{"formula": "monoclinic Na2AlScTeSe3", "sg": "No. 12", "xc": "r2SCAN", "volume per atom [Å3/atom]": 23.7}
{"formula": "G-phase MnAl12", "xc": "rev-vdW-DF2", "D(E) averaged from about 0.4 eV below to about 0.4 eV above EF [states/eV per atom]": 0.303}
{"formula": "Cr3Rh4", "sg": "C2/m", "case": "(001) surface, 11.6 Å film", "xc": "PBEsol", "calculated Eg [eV]": 0.00}
{"formula": "TiAuAl2", "sg": "P4/mmm", "xc": "r2SCAN+SOC", "D(E) averaged from about 0.4 eV below to about 0.4 eV above EF [states/eV per atom]": 0.438}
{"formula": "La3TiBi5", "sg": "P63/mcm", "case": "Ca substituting for La, 1 in 12", "xc": "PET-MAD-S 1.6 (machine-learned potential)", "substitutional energy [eV]": 0.76}
{"formula": "triclinic ScAu3O6", "sg": "No. 2", "case": "Pb incorporated on the Au sublattice (site 2 of 3), 4.76% Pb", "xc": "HSE06", "remark": "doubtful", "calculated largest gap near EF [eV]": 1.192}
{"formula": "monoclinic La4SnSbSe2", "sg": "No. 10", "case": "neutral La monovacancy (next to 1 Sb, 3 Se and 2 Sn), 32-atom cell", "xc": "HSE06", "D(E) averaged from about 0.4 eV below to about 0.4 eV above EF [states/eV per atom]": 0.269}
{"formula": "monoclinic ZrTaSnSe6", "sg": "No. 8", "xc": "OFR2", "D(E) averaged from about 0.2 eV below to about 0.2 eV above EF [states/eV per atom]": 0.255}
{"formula": "orthorhombic Ga4N2PAs", "sg": "No. 38", "case": "Sb incorporated on the As sublattice, 1 in 6", "xc": "LDA", "remark": "doubtful: it includes the strain energy of another functional's geometry", "substitutional energy [eV]": 1.56}
{"formula": "NbV2W9", "sg": "Immm", "xc": "PET-MAD-S 1.6 (machine-learned potential)", "Voigt–Reuss–Hill shear modulus [GPa]": 104.3, "Young's modulus (Voigt–Reuss–Hill average) [GPa]": 269.0, "ν (Hill average)": 0.290, "polycrystalline longitudinal sound velocity [km/s]": 4.651, "transverse acoustic velocity vT in polycrystalline form [km/s]": 2.531, "Debye temperature ΘD from the average sound velocity [K]": 335.6}
{"formula": "KSn2I5", "sg": "Fmmm", "case": "Pb substituting for Sn, 1 in 8", "xc": "r2SCAN", "substitutional energy [eV]": -0.76}
{"formula": "trigonal Ag2Zn7", "sg": "No. 162", "case": "neutral H in an interstitial position, 27-atom cell", "xc": "LDA", "D(E) averaged from about 0.4 eV below to about 0.4 eV above EF [states/eV per atom]": 0.272}